First-principles data

| Formula | System | Theory | Remark | Potential energy (relative to the slab at rest and the projectile far away) [eV] |
|---|---|---|---|---|
| H-passivated Si(111) (one H per top Si) after 5.2 per nm² of H-to-Br exchange | one impact of a neutral 25 eV Ar atom, incident along the normal, on a line that passes 0.73 Å from Br 2.2 Å above the top and 0.72 Å from Si at the top, slab at 0 K, at the moment of the greatest force on the projectile | r2SCAN meta-GGA | not checked against measurements; one trajectory, not a mean | 14.81 |
| monolayer of WSe2 | one impact of a neutral 25 eV Ar atom, incident along the normal, aimed at a point 0.1 Å from the highest W atom, on a line that passes 1.84 Å from Se at the top and 1.87 Å from Se at the top, slab at 0 K, at the moment of the greatest force on the projectile | r²SCAN+rVV10 on r²SCAN geometries | not checked against measurements; one trajectory, not a mean | 17.00 |
| (101) α-cristobalite SiO2 with an OCH3 density of 4.9 nm⁻² | one impact of a neutral 25 eV Ar atom, incident along the normal, aimed at a point 0.1 Å from the highest Si atom, on a line that passes 1.24 Å from H 1.9 Å above the top and 1.33 Å from C 0.8 Å above the top, slab at 0 K, at the moment of the greatest force on the projectile | PBEsol on r²SCAN geometries | not checked against measurements; one trajectory, not a mean | 6.54 |